Calculated properties

HSE06 + spin-orbit coupling run on rhombohedral RbBiF6 (space group #148), hole-type charge carriers (remark: The holes are so heavy that they may hop rather than move in bands, which the calculation assumes) finished: thermopower at 900 K for a doping level of 1e+18 cm⁻³ = 954 μV K⁻¹, thermopower at 900 K for a doping level of 1e+19 cm⁻³ = 756 μV K⁻¹, thermopower at 900 K for a doping level of 1e+20 cm⁻³ = 557 μV K⁻¹, thermopower at 900 K for a doping level of 1e+21 cm⁻³ = 359 μV K⁻¹
GW (G0W0 from r²SCAN) run on tetragonal CuBe2GaTe4 (space group #121) finished: calculated minimum direct band gap = 2.55 eV, calculated electronic band gap E_g with SOC included = 1.66 eV, calculated minimum direct band gap with spin-orbit coupling = 2.33 eV